crystal & symmetry & system & method & remark & highest zone-center phonon [cm⁻¹] & expt. \\
\hline
Cd$_2$MgTe$_4$Zn & R3m & - & DFT-PBEsol & without LO-TO splitting & 266 & - \\
Bi$_2$MgO$_4$ & C2/m & - & DFT-PBEsol & without LO-TO splitting & 510 & - \\
PtS$_3$TeZr & P3m1 & +1% biaxial strain parallel to (0001), zero out-of-plane strain & r2SCAN+D3(BJ) & without LO-TO splitting & 321 & - \\
CuGaW$_4$ & I422 & - & DFT-r2SCAN & without LO-TO splitting & 316 & - \\
MoO$_8$V$_2$ & Cmm2 & [001] axis strained uniaxially by -1% & DFT-PBEsol & without LO-TO splitting & 962 & - \\
CoPdSn$_4$ & P4/mmm & - & DFT-PBEsol & without LO-TO splitting & 187 & - \\
β-gallium(II) sulfide & - & initialized in the P63/mmc phase & r2SCAN+D3(BJ) & without LO-TO splitting & 370 & highest zone-centre phonon 360.7 cm⁻¹ (β, 298 K, A1g mode, Raman) \\
Be$_2$Cd$_2$STe$_3$ & Pmm2 & - & DFT-HSE06 & without LO-TO splitting & 499 & - \\